First-principles data

Compound; Symmetry; Method; Remark; Formation energy [eV/atom]
orthorhombic WRuIrCo; Pmmm; r²SCAN; -; -0.09
monoclinic In2Ga2As3Sb; Cm; SevenNet-l3i5 (machine-learned potential); -; -0.23
tetragonal Li2InAlSe4; I-4; r²SCAN; doubtful: it includes the strain energy of another functional's geometry; -1.17
Na4Hg2SbAs; Amm2; PBE; -; -0.25